Simulation summary

At the DFT (LDA) level, tetragonal CuGaSnTe4 in I-4 shows a shear modulus (Hill average) of 20.41 GPa, a Young's modulus (Hill average) of 51.40 GPa, an elastic constant C11 of 54.36 GPa, an elastic constant C12 of 27.17 GPa, an elastic constant C13 of 26.01 GPa and an elastic constant C33 of 53.23 GPa. According to DFT-PBEsol, hexagonal CsNaTe in P-6m2 has a bulk modulus of 15 GPa. At the DFT-HSE06 level, ZnNiSb in F-43m (remark: doubtful: it includes the strain energy of another functional's geometry) shows an energy of formation of -0.3 eV/atom. At the r²SCAN+D3(BJ) level, monoclinic ordered BiSbS0.5Se0.5Te2 in Cm (ε_[001] = +1%, uniaxial) shows an energy relative to the unstrained cell of 0.541 meV/atom and a uniaxial stress, positive in tension of 0.561 GPa.